Calculated properties

With HSE, we obtain for Ra<sub>2</sub>CuScO<sub>4</sub> (#123) a calculated minimum direct band gap of 3.76 eV, a mass per unit volume of 7.38 g cm⁻³ and an energy above the lowest-energy combination of other phases of -55 meV per atom.